First-principles data

DFT-r2SCAN predicts that the (La_Zr + Ta_Zr) complex in monoclinic ZrO2 (P21/c) (remark: the host may rearrange around La_Zr–Ta_Zr(+2); the host may rearrange around La_Zr(+1)) has an E_b (La_Zr^{+1} + Ta_Zr^{+1} ⇌ (La_Zr-Ta_Zr)^{+2}, positive means attraction) of -0.02 eV.

DFT-HSE06 predicts that a (100)-oriented monoclinic La4Cu3MoO12 surface (P21/m) (terminated by O over Cu, MoO4 and 2 O, from the bulk band edges) has a CBM depth below vacuum of 4.36 eV.